Simulation summary

We ran LAK on r2SCAN geometries on an O atom (bonded to 1 In, 2 Ga and 1 Zn; 2.59 Å from the defect) at interstitial H (charge -1; as a hydroxyl; nearest metals Ga at 2.4 Å, Ga at 2.5 Å, Ga at 2.7 Å, In at 2.8 Å and Ga at 2.9 Å) in amorphous form of InGaZnO4 (remark: such values missed their lab check; a learned potential made the glass; it may ionize in a larger cell; metals trap two of the electrons, and in HSE06 such forms are almost never as stable as charge +1) and found that its quadrupole coupling C_Q of ¹⁷O is 2.29 MHz. We ran r2SCAN on HSE06 geometries on Ge on N's site in wurtzite AlN (space group P63mc) (charge 0, spin 1/2, about C1 symmetry, nucleus: Al with 3 N at 1.85 to 1.89 Å and 1 Ge at 2.27 Å, 2.27 Å from the atom with the most spin) (remark: the isotropic part lacks core polarization) and found that its isotropic ²⁷Al hyperfine coupling a is 72.8 MHz and its axial ²⁷Al hyperfine coupling b (A∥ = a + 2b) is 13.6 MHz. When Heusler Rh2CuSn (after r2SCAN structural relaxation) is calculated with LAK, the mean Fermi velocity is 7.21 ×10⁵ m/s. When the reaction Si3H8(g) → Si3H7* + H* (dissociative adsorption) at two neighbouring rebonded atoms at a step's foot (bare Si and bare Si) on otherwise hydrogen-terminated Si(001) 2x1 surface with rebonded SB-type steps (4.73 nm² surface cell) is calculated with RPBE//r2SCAN+rVV10 (remark: not checked against measurements), the adsorption energy before reaction (negative if bound) is 0.24 eV and the reaction energy (from the separated reactants to the product) is -1.83 eV.